Computed values

near-interface V_O–H defect in the m-HfO2(001)/a-SiO2 stack, defect depth 0.2 Å from interface 1, host m-HfO2 by HSE (remark: one site in one model; the passivant doesn't stay bonded at the defect; the defect moves or rebonds away from this site; includes a wider rearrangement of the stack; its depth differs with its charge; this method missed its lab check) -> transition level above valence band of monoclinic HfO2 (+3/+1) 3.55 eV
EtOH on the clean TiC(100) surface, molecular adsorption, coverage 0.82 nm⁻² by r2SCAN+rVV10 -> net Bader charge on the adsorbate -0.01 e, work function change on adsorption -0.63 eV
pre-reactive complex of the abstraction SnCl4 + SiCl3 → SnCl3 + SiCl4 in the gas phase, S = 1/2 by PBE0-D3(BJ)//ωB97X-D3(BJ) (remark: not checked against measurements) -> enthalpy at 298 K relative to the separated reactants -16.9 kJ/mol
gaseous ZrF4(thf), name: tetrafluoro(tetrahydrofuran)zirconium by binary-encounter-Bethe (BEB) theory on G0W0 levels//ωB97X-D3(BJ) (remark: not checked against measurements) -> electron-impact ionization rate coefficient (Maxwellian electrons, kT = 2 eV) 1.2e-16 m³/s, electron-impact ionization rate coefficient (Maxwellian electrons, kT = 3 eV) 1.6e-15 m³/s, electron-impact ionization rate coefficient (Maxwellian electrons, kT = 5 eV) 1.5e-14 m³/s, electron-impact ionization rate coefficient (Maxwellian electrons, kT = 10 eV) 1e-13 m³/s
Ge(110) with one H on each top Ge atom, etch step (*Ge)(*GeH)GeBr2 + Br(g) → (*Ge)GeBr3 + *GeH• (Br• breaking the Ge-Ge chain bond; once the site has reacted with 1 HBr), 1.36 nm² supercell by RPBE//r2SCAN+rVV10 (remark: not checked against measurements; other bonds change too; without the halogen atom's spin-orbit coupling) -> reaction energy (from the separated reactants to the product) -2.15 eV
HZO [Pc, No. 7], La_Zr–H_i, polar orthorhombic phase, Hf and Zr in alternate (001) planes, charge +1, spin 1/2, about C1 symmetry, nucleus: O with 1 Zr at 2.13 Å, 2 Hf at 2.15 to 2.24 Å and 1 La at 2.46 Å, 4.68 Å from the atom with the most spin by HSE (remark: a lower, rearranged state exists) -> net p spin on the atom (in its PAW sphere) 0.013 electrons
diamond (Fd-3m) with 0.781% of the C atoms replaced by Sb (1.4×10²¹ cm⁻³), periodic charge-neutral doping, pristine r2SCAN lattice constants by r²SCAN (remark: not checked against measurements) -> change from spin-orbit coupling in the Fermi level's depth in the band (undoped host with as many electrons in rigid bands) 0.000 eV
amorphous In-Zn oxide (In:Zn = 2:1), In atom (neighbours O at 2.08, 2.12, 2.15 and 2.15 Å; H at 1.85 Å; nearest metal Zn at 3.13 Å; 1.85 Å from the defect) at an O vacancy holding two H (charge 0; as two H on metals; the missing O was bonded to 2 In and 2 Zn; nearest metals Zn at 2.1 Å, In at 2.3 Å, In at 2.5 Å, In at 3.0 Å and Zn at 3.3 Å) by r²SCAN (remark: not checked against measurements; a learned potential made the glass; includes a lasting rearrangement of the glass; with the core hole its sign may differ) -> initial-state In 1s binding-energy shift (relative to its element's mean in the defect-free film) 0.20 eV, initial-state In 1s binding-energy shift (relative to the same atom without the defect) 0.36 eV
α-Al2O3 [R-3c], C on O's site next to Mg on Al's site, charge +1 by r²SCAN -> Bader charge of O (one atom 3.4 Å from the defect's centre) -1.67 e, Bader charge of O (one atom 4.7 Å from the defect's centre) -1.67 e, Bader charge of O (one atom 4.8 Å from the defect's centre) -1.67 e, Bader charge of Al (one atom 4.8 Å from the defect's centre) 2.50 e
cubic gallium arsenide, Ni_Ga, energetically preferred configuration in each charge state by DD-r2SCAN -> transition level above valence band (-1/-2) 1.33 eV, pressure coefficient of the transition level's height above the valence band (-1/-2) 0 meV/GPa, pressure coefficient of the transition level's depth below the conduction band (-1/-2) 113 meV/GPa; vs measured: GaAs (F-43m): defect level above the valence band = 0.2 eV (for Ni, acceptor, Ni2+/Ni3+ level, Ga site, Hall effect and photoionization)
interstitial H near the interface of SiO2 on relaxed Si0.25Ge0.75(001), 1.5 Å into the amorphous SiO2 from interface 2, bonded to 1 O at charge +1, bonded to 1 Si at charge -1, Fermi level at the VBM of Si0.25Ge0.75, against H2 molecules by HSE (remark: one site in one model; its depth differs with its charge; not checked against measurements) -> formation energy (charge -1) 1.94 eV
interstitial H in amorphous In2O3 (in cells of 150 atoms), model 4 (150 atoms/cell) by HISS (remark: a learned potential made the glass; the activation energy is too high, to judge by measurements on In-Ga-Zn oxides) -> long-range migration barrier from the deepest site (charge +1) 1.46 eV
initial complex formed between WO(OH)Cl3 and H2O in the gas phase before protolytic cleavage to WO(OH)2Cl2 and HCl, singlet state by ωB97X-D3(BJ) -> H-Cl distance (bond that the reaction forms) 2.76 Å, H-Cl Mayer bond order (bond that the reaction forms) 0.00
ruthenium dioxide [P42/mnm, No. 136], Cl_i, Cl_O plus the kicked-out O atom, p_Cl2 = 1 bar, competing compounds not considered by RPBE on rescaled r2SCAN geometries (remark: not checked against measurements; run without spin, though r2SCAN would give the crystal moments) -> log10 of the solubility in Cl atoms per host atom (100 °C) -76.8, log10 of the solubility in Cl atoms per host atom (400 °C) -44.7, log10 of the solubility in Cl atoms per host atom (800 °C) -29.7
magnesium oxide [Fm-3m, No. 225], Ti_Mg, charge +1, spin 1/2, about D4h symmetry, nucleus: Ti with 6 O at 2.01 to 2.09 Å, part of the defect and with the most spin by DD-PBE0 on HSE06 geometries (remark: transition-metal guests' couplings missed their lab check; the orbital term is left out, and may be large) -> axial ⁴⁷Ti hyperfine coupling b (A∥ = a + 2b) 18.0 MHz
β-Si3N4 [P63/m], Ge on Si's site next to Hf on Si's site, charge -1, spin 1/2, about C1 symmetry, nucleus: Ge with 4 N at 1.79 to 1.83 Å, part of the defect, 3.33 Å from the atom with the most spin by r2SCAN on HSE06 geometries (remark: this charge is never the stable one; the isotropic part lacks core polarization) -> isotropic ⁷³Ge hyperfine coupling a -0.10 MHz, axial ⁷³Ge hyperfine coupling b (A∥ = a + 2b) -0.13 MHz